Simulation summary

La8PdSn2 [C2/m], (001) surface, 19.3 Å film by DFT-PBEsol -> specific surface energy 0.93 J/m²
La-Au-Sn compound LaAuSn [P63mc], (11-20) face, slab thickness = 9.5 Å by DFT-r2SCAN -> calculated E_gap 0.00 eV